r2SCAN-D4//ωB97X-D3(BJ) gives the gas-phase dissociative electron attachment e⁻ + Hf(CF3)(OMe)3 → Hf(CF3)(OMe)2 + OCH3⁻ (remark: not checked against measurements) a thermodynamic threshold energy at 0 K of 3.85 eV.

PBE0-D3(BJ)//ωB97X-D3(BJ) predicts that the gas-phase dissociative ionization e⁻ + RhCp(CO)(CNMe) → RhCp(CO) + CNMe⁺ + 2 e⁻ (CNMe: methyl isocyanide) (remark: not checked against measurements; a ground state's spin is unsure) has a thermodynamic threshold energy at 0 K of 13.65 eV.

PBE0-D3(BJ)//ωB97X-D3(BJ) gives the gas-phase dissociative ionization e⁻ + Ni(acac)2 → Ni(acac)⁺ + acac + 2 e⁻ (acac: acetylacetonato) (remark: not checked against measurements; a ground state's spin is unsure) a thermodynamic threshold energy at 0 K of 10.87 eV.

ωB97M-V//ωB97X-D3(BJ) predicts that the CrOBr + Br⁺ + 2e⁻ channel in the electron ionization of gas-phase CrOBr2 (remark: not checked against measurements) has a thermodynamic threshold energy at 0 K of 14.55 eV.

CCSD(T)//ωB97X-D3(BJ) predicts that the gas-phase dissociative ionization e⁻ + Ni(EtCp) → Ni⁺ + EtCp + 2 e⁻ (remark: not checked against measurements; a large triples correction) has a thermodynamic threshold energy at 0 K of 10.80 eV.

ωB97M-V//ωB97X-D3(BJ) predicts that the gas-phase dissociative electron attachment e⁻ + Zr(NMe2)3 → Zr(NMe2)2⁻ + NMe2 (remark: not checked against measurements) has a thermodynamic threshold energy at 0 K of 3.49 eV.

PBE0-D3(BJ)//ωB97X-D3(BJ) predicts that the gas-phase dissociative ionization e⁻ + Mo(EtCp)(NO) → Mo(NO) + EtCp⁺ + 2 e⁻ (remark: not checked against measurements; a ground state's spin is unsure) has a thermodynamic threshold energy at 0 K of 11.32 eV.

PBE0-D3(BJ)//ωB97X-D3(BJ) gives the gas-phase dissociative electron attachment e⁻ + WH2F2 → WHF2 + H⁻ (remark: not checked against measurements; a ground state's spin is unsure) a thermodynamic threshold energy at 0 K of 2.29 eV.